Simulation summary

Formula  Space group  System  Theory  Remark  Result
Pt2Se3Te  -  2D sheet  r2SCAN meta-GGA  doubtful  electron affinity (EA) 5.14 eV
ZrTi3O8  Pm  neutral vacant Ti site (Va_{Ti}) (site 1 of 3), 24-atom supercell  DFT (PBEsol)  -  total spin magnetic moment of the cell 2 Bohr magnetons; maximum atom-resolved spin moment 0.810 Bohr magnetons
Hf2Zr2TaNbN6  Amm2  -  r2SCAN meta-GGA  -  E_f -1.64 eV per atom
Ga3SeS2  C2/m  sheet, 1 layer  PBE+D3(BJ)  -  ionization energy 6.08 eV
PbCdSeTe  R3m  (11-20) surface, 6.4 Å film  HSE06 hybrid DFT  -  electron affinity (EA) 3.08 eV
(010)-oriented Nb2Cr2CN surface  P2_1/m  slab thickness = 9.1 Å  PET-OMat-S (machine-learned potential)  -  surface formation energy 2.66 J/m^2
(11-20)-oriented HfNbCN surface  R3m  slab thickness = 6.3 Å  DFT-LDA  -  vacuum work function 3.90 eV
Al3GaO6  R3  -  DFT (PBEsol)  -  mass density 4.635 g cm⁻³; mean nearest-neighbor separation 1.873 Å; lattice parameter along the a axis 4.831 Å; cell length c 13.12 Å; average distance d_avg from Al to the 6 nearest atoms 1.921 Å
(100)-oriented CaCu2Si2 surface  I4/mmm  slab thickness = 8.1 Å  DFT (PBE)  -  vacuum work function 4.10 eV
FePtGa2  P4/mmm  -  SevenNet-0 (machine-learned potential)  -  bulk modulus B0 113 GPa
AuAsP2Se7  C2  2D sheet, layer number N = 1  PBE+D3(BJ)  -  CBM effective mass 0.25 m0
Si2SnGe  P-4m2  -  DFT (PBE)  -  mass density 4.136 g cm⁻³; mean nearest-neighbor separation 2.497 Å; average distance d_avg from Sn to the 4 nearest atoms 2.591 Å; average distance d_avg from Ge to the 4 nearest atoms 2.466 Å
GaSe  -  neutral vacant Ga site (Va_{Ga}) in a sheet, 36-atom supercell  DFT (PBEsol)  -  calculated largest energy gap near the Fermi level 1.055 eV; calculated energy separation between the highest filled and lowest empty states 0.000 eV
Pd4GeSi3  Pm  -3% biaxial strain in the (010) plane, indexed on the ordered cell  DFT (PBE)  -  density of electronic states g(E) within roughly 0.4 eV on either side of the Fermi level 0.269 states/eV per atom
Al6AsP5  P31m  -  RPBE  -  E_f -0.62 eV per atom
CuGaSSe  Cc  neutral S-on-Se antisite, under +0.75% of biaxial strain in the (001) plane ({001} on the underlying tetragonal axes), 32-atom cell, from the pure elements  PW91  doubtful: it includes the strain energy of another functional's geometry  E_form -0.31 eV